DFT results

compound & case & method & remark & lattice thermal conductivity κ_L at 300 K in the mass-only approximation for defect scattering [W/m-K] \\
\hline
c-boron nitride & As_B, charge +2, no free-carrier scattering, 1e20 defects/cm³ & r2SCAN + T-matrix and Boltzmann transport & this method missed its lab check on dopants that give free carriers & 353 \\